orthorhombic Pd2B in Pnnm, #58, Ni substituting for Pd, 25% Ni-doped
functional: HSE06 hybrid DFT
density of states within about 0.4 eV of the Fermi level: 0.216 states/eV per atom

Pt2Sn3 in P63/mmc
functional: N12
density of states within about 0.4 eV of the Fermi level: 0.343 states/eV per atom

trigonal SnGeSi in P-3m1, #164, neutral Si-on-Sn antisite, 24-atom simulation cell
functional: DFT-LDA
density of states within about 0.4 eV of the Fermi level: 0.196 states/eV per atom

Hf2TiNbSi8 in Pm, Ta substituting for Hf (site 1 of 2), 1 in 4
functional: rev-vdW-DF2
density of states within about 0.4 eV of the Fermi level: 0.384 states/eV per atom

orthorhombic ordered W0.5Mo0.5Te2 in Pmn21, #31, As substituting for Te (site 1 of 4), 12.5% As-doped
functional: DFT-LDA
density of states within about 0.4 eV of the Fermi level: 0.371 states/eV per atom

orthorhombic LaFeAl4 in Pmma, #51
functional: HSE06 hybrid DFT
density of states within about 0.4 eV of the Fermi level: 0.421 states/eV per atom

rhombohedral Ba4Ag2Ga in R-3m, #166, neutral Ga vacancy, 28-atom simulation cell
functional: OFR2
density of states within about 0.4 eV of the Fermi level: 0.842 states/eV per atom

tetragonal CaLa2Zn3 in P4/mmm, #123, neutral Zn-on-La antisite, 24-atom simulation cell
functional: TM
density of states within about 0.4 eV of the Fermi level: 0.822 states/eV per atom

tetragonal NiAuIn4 in P4/mmm, #123, neutral Ni vacancy, 24-atom simulation cell
functional: GAM
density of states within about 0.4 eV of the Fermi level: 0.413 states/eV per atom

triclinic WTlOBr4 in P-1, #2, P substituting for O, 1 of 4 replaced
functional: optB88-vdW
density of states within about 0.4 eV of the Fermi level: 0.471 states/eV per atom

BaAg3Sb2 in P-1, neutral Sb vacancy (5-fold site), 24-atom cell
functional: DFT (PBEsol)
density of states within about 0.4 eV of the Fermi level: 0.280 states/eV per atom

monoclinic Sc4InS2 in P21/m, #11
functional: r2SCAN+SOC
density of states within about 0.4 eV of the Fermi level: 0.602 states/eV per atom

TaWMo2P4 in P3m1, Sb substituting for P (next to 3 Mo and 3 Ta), 1 in 16
functional: DFT (PBEsol)
density of states within about 0.4 eV of the Fermi level: 0.408 states/eV per atom

trigonal Mg3Y3CuZnGa in P3, #143, neutral Ga self-interstitial, 27-atom simulation cell
functional: DFT (PBEsol)
density of states within about 0.4 eV of the Fermi level: 0.615 states/eV per atom

rhombohedral PdNi2Ge4 in R-3m, #166
functional: N12
density of states within about 0.4 eV of the Fermi level: 0.369 states/eV per atom

hexagonal LaGaBi2 in P6/mmm, #191, Ge substituting for Bi (next to 4 Bi and 4 La), 1 of 24 replaced
functional: HSE06 hybrid DFT
density of states within about 0.4 eV of the Fermi level: 0.254 states/eV per atom

tetragonal La2Pt3NiGa4 in P-4m2, #115
functional: r2SCAN+rVV10
density of states within about 0.4 eV of the Fermi level: 0.661 states/eV per atom

tetragonal LaRuGe3 in I4mm, #107, Si substituting for Ge (5-fold site), 1 of 15 replaced
functional: rev-vdW-DF2
density of states within about 0.4 eV of the Fermi level: 0.380 states/eV per atom

tetragonal MgAg12Sn3 in P4/mmm, #123, neutral Mg-on-Ag antisite (site 2 of 5), 32-atom simulation cell
functional: revTPSS
density of states within about 0.4 eV of the Fermi level: 0.299 states/eV per atom

rhombohedral Zr2V3W in R-3m, #166, Nb substituting for Zr, 12.5% Nb-doped
functional: HSE06 hybrid DFT
density of states within about 0.4 eV of the Fermi level: 0.988 states/eV per atom

A15 Nb3Sn in Pm-3n, Na substituting for Sn, 12.5% Na
functional: HSEsol
density of states within about 0.4 eV of the Fermi level: 0.870 states/eV per atom

cubic NbFe in Pm-3m, #221
functional: HSE06 hybrid DFT
density of states within about 0.4 eV of the Fermi level: 0.674 states/eV per atom
spin polarisation near the Fermi level: 33.09 %
largest spin moment on one atom: 2.669 μB

hexagonal Co7Pd3 in P-6m2, #187, Fe substituting for Co (site 3 of 4), 4.76% Fe-doped
functional: DFT (PBEsol)
density of states within about 0.4 eV of the Fermi level: 1.003 states/eV per atom
spin polarisation near the Fermi level: -61.04 %
net spin moment of the cell: 39.71 μB
largest spin moment on one atom: 2.927 μB

tetragonal TaNb4Cu4Si4 in I4/m, #87, neutral Si vacancy, 26-atom simulation cell
functional: r2SCAN+D3(BJ)-ATM
density of states within about 0.4 eV of the Fermi level: 0.413 states/eV per atom

triclinic ordered Hf3Te0.75S0.25 in P1, #1
functional: optPBE-vdW
density of states within about 0.4 eV of the Fermi level: 0.704 states/eV per atom
energy of mixing from Hf3Te and Hf3S in the I-4 structure: 18.94 meV/atom

HfNb4MoN6 in R3, Bi substituting for Hf, 1 in 4
functional: DFT (PBEsol)
density of states within about 0.4 eV of the Fermi level: 0.232 states/eV per atom

rhombohedral Ti4TaAl2C3 in R3m, #160, Cl substituting for C (site 3 of 3), 1 of 12 replaced
functional: N12
density of states within about 0.4 eV of the Fermi level: 0.397 states/eV per atom

tetragonal TiAu8 in I4/mmm, #139
functional: HISS
density of states within about 0.4 eV of the Fermi level: 0.444 states/eV per atom

A15 Nb3In
functional: DFT (PBEsol)
density of states within about 0.4 eV of the Fermi level: 1.329 states/eV per atom

tetragonal Sn4BiTe5 in I4/m, #87, S substituting for Te (next to 1 Bi and 5 Sn), 1 of 15 replaced
functional: r2SCAN meta-GGA
remark: doubtful: the cells may differ in a second way, such as a distortion that only some of them made, so their differences needn't come from the stated change
density of states within about 0.4 eV of the Fermi level: 0.308 states/eV per atom

trigonal TiTaN in P3m1, #156
functional: HSE06 hybrid DFT
density of states within about 0.4 eV of the Fermi level: 0.229 states/eV per atom

tetragonal Sc8FeRu3Pd4 in I4/mmm, #139
functional: r2SCAN meta-GGA
remark: doubtful
density of states within about 0.4 eV of the Fermi level: 0.310 states/eV per atom